amorphous Al₂O₃ film on amorphous InGaZnO₄, O atom (bonded to 1 Ga at 1.81 Å, 1 In at 2.06 Å and 1 Zn at 2.08 Å; 4.4 Å from the defect's centre; 4.9 Å into the amorphous InGaZnO4 from the interface) at a Ga vacancy with added 2 H (charge +1; 2.0 Å into the amorphous InGaZnO4 from the interface) in a stack by HSE06 ΔSCF (remark: atoms' shifts narrowly missed their lab check; one small model of the interface; includes a wider rearrangement of the stack) -> core-level O 1s binding-energy shift (relative to the same atom without the defect) 0.20 eV
hexagonal La2O3 in P-3m1, Sr on La's site next to a vacancy of O, charge +1, on the O site with 4 La at 2.37 to 2.45 Å, atom: O with 6 La at 2.51 to 2.83 Å, 5.0 Å from the defect by r²SCAN ΔSCF (remark: such values missed their lab check) -> core-level O 1s binding-energy shift (relative to the same site in the perfect crystal) 0.25 eV, core-level O 1s binding-energy shift (relative to the mean over O's sites in the perfect crystal) -0.01 eV, initial-state part of the O 1s shift (relative to the same site in the perfect crystal) 0.23 eV, final-state (screening) part of the O 1s shift (relative to the same site in the perfect crystal) 0.02 eV
amorphous ZrO2 on amorphous SiO2, O atom (bonded to 1 Si at 1.61 Å and 1 Zr at 1.94 Å with an angle of 136°; 2.8 Å from the defect's centre; 0.4 Å into the amorphous SiO2 from the interface) at an O vacancy (charge 0; 0.3 Å into the amorphous ZrO2 from the interface) in a stack by PBEsol ΔSCF on HSE06 geometries (remark: atoms' shifts narrowly missed their lab check; one small model of the interface) -> core-level O 1s binding-energy shift (relative to the same atom without the defect) -0.12 eV, initial-state part of the O 1s shift (relative to the same atom without the defect) 0.05 eV, final-state (screening) part of the O 1s shift (relative to the same atom without the defect) -0.17 eV
amorphous In-Ga-Zn oxide (In:Ga:Zn = 1:3:2), O atom (neighbours Ga at 1.93 Å (which has 4 O), Ga at 1.93 Å (4 O), Zn at 1.99 Å (4 O), Zn at 2.16 Å (4 O); 1.76 Å from the defect) at an O vacancy (charge +2; the missing O was bonded to 1 In, 1 Ga and 2 Zn; nearest metals Ga at 2.0 Å, Zn at 2.1 Å, Zn at 2.5 Å, In at 2.7 Å and Ga at 3.5 Å) by LAK ΔSCF on r²SCAN geometries (remark: not checked against measurements; a learned potential made the glass; includes a lasting rearrangement of the glass; without the cell's charged background, about 0.2 eV higher per unit of positive charge) -> core-level O 1s binding-energy shift (relative to its element's mean in the defect-free film) 0.97 eV
SiO2 on 4H-SiC(11-20), O atom (bonded to 2 Si at 1.62 to 1.65 Å with an angle of 118°; 4.5 Å from the defect's centre; 0.5 Å into the amorphous SiO2 from the interface) at an O vacancy (charge 0; 1.7 Å into the amorphous SiO2 from the interface) in a stack by PBEsol ΔSCF on HSE06 geometries (remark: atoms' shifts narrowly missed their lab check; one small model of the interface) -> core-level O 1s binding-energy shift (relative to the same atom without the defect) 0.00 eV, initial-state part of the O 1s shift (relative to the same atom without the defect) 0.00 eV, final-state (screening) part of the O 1s shift (relative to the same atom without the defect) 0.00 eV
monoclinic HfO2(001) on amorphous SiO2, O atom (bonded to 4 Hf at 2.07 to 2.35 Å; 2.6 Å from the defect's centre; 2.4 Å into the monoclinic HfO2 from the interface) at an O vacancy (charge +2; 3.5 Å into the monoclinic HfO2 from the interface) in a stack by HSE06 ΔSCF (remark: atoms' shifts narrowly missed their lab check; one small model of the interface; atoms move off their sites; the defect has rebonded away from its first site) -> core-level O 1s binding-energy shift (relative to the same atom without the defect) 0.74 eV
O-precovered Ru(0001) (0.25 ML, hcp sites, 2×2), O atom (bonded to C, and to Ru of the surface; accepting an H bond from O) of intact adsorbed 2,2,6,6-tetramethyl-3,5-heptanedione (enol), at a coverage of 0.57/nm² by RPBE ΔSCF on r²SCAN+rVV10 geometries (remark: not checked against measurements) -> core-level O 1s binding-energy shift (relative to O bonded to C in gaseous Hthd, after adding the adsorbate-free surface's work function) -0.65 eV
a-InGaZnO (In:Ga:Zn = 2:1:2), O atom (neighbours Ga at 1.82 Å (which has 4 O), Zn at 2.02 Å (3 O), In at 2.31 Å (6 O), In at 2.42 Å (6 O); 3.15 Å from the defect) at an O vacancy holding one H (charge +1; as H on metal; the missing O was bonded to 3 In and 1 Zn; nearest metals In at 1.8 Å, Zn at 2.0 Å, In at 2.2 Å, Ga at 3.5 Å and Zn at 3.7 Å) by LAK ΔSCF on r²SCAN geometries (remark: not checked against measurements; a learned potential made the glass; includes a lasting rearrangement of the glass; without the cell's charged background, about 0.2 eV higher per unit of positive charge) -> core-level O 1s binding-energy shift (relative to its element's mean in the defect-free film) 0.28 eV
amorphous In-Zn oxide (In:Zn = 1:1), O atom (neighbours In at 2.14 Å (which has 5 O), In at 2.15 Å (4 O), In at 2.16 Å (4 O); 1.53 Å from the defect) at an O vacancy (charge +2; the missing O was bonded to 4 In; nearest metals In at 1.7 Å, In at 2.5 Å, In at 2.7 Å, In at 2.7 Å and Zn at 3.5 Å) by r²SCAN ΔSCF (remark: not checked against measurements; a learned potential made the glass; the structure isn't a minimum in HSE06; without the cell's charged background, about 0.2 eV higher per unit of positive charge) -> core-level O 1s binding-energy shift (relative to its element's mean in the defect-free film) 0.53 eV
HfZrO4 in Pc, C on O's site next to La on Zr's site, polar orthorhombic phase, Hf and Zr in alternate (001) planes, charge -1, on the O site with 2 Hf at 2.13 to 2.25 Å and 2 Zr at 2.13 to 2.26 Å, atom: O with 1 Hf at 2.02 Å, 1 Zr at 2.06 Å and 1 La at 2.29 Å, 2.3 Å from the defect by PBEsol ΔSCF on r²SCAN geometries (remark: such values missed their lab check) -> core-level O 1s binding-energy shift (relative to the same site in the perfect crystal) -0.49 eV, core-level O 1s binding-energy shift (relative to the mean over O's sites in the perfect crystal) -0.72 eV
a-InGaZnO (In:Ga:Zn = 3:1:1), O atom (of a hydroxyl; neighbours Ga at 1.90 Å (which has 4 O), In at 2.25 Å (6 O); H at 0.979 Å; 0.98 Å from the defect) at interstitial H (charge -1; as a hydroxyl; nearest metals Ga at 2.5 Å, In at 2.6 Å, In at 2.6 Å, Ga at 2.6 Å and In at 3.1 Å) by r²SCAN ΔSCF (remark: a learned potential made the glass; metals trap two of the electrons, and in HSE06 such forms are almost never as stable as charge +1; without the cell's charged background, about 0.2 eV higher per unit of positive charge) -> core-level O 1s binding-energy shift (relative to its element's mean in the defect-free film) 2.25 eV
Si₄O₅N₂/Si(001) stack, O atom (bonded to 2 Si at 1.63 to 1.64 Å with an angle of 130°; 0.2 Å from the defect's centre; 3.2 Å into the amorphous Si4O5N2 from the interface) at an N vacancy (charge 0; spin moment 1 μB; 3.0 Å into the amorphous Si4O5N2 from the interface) in a stack by r²SCAN ΔSCF on HSE06 geometries (remark: atoms' shifts narrowly missed their lab check; one small model of the interface; the mean of any spin-split line; atoms move off their sites) -> core-level O 1s binding-energy shift (relative to the mean line inside the amorphous Si4O5N2 without the defect) -0.62 eV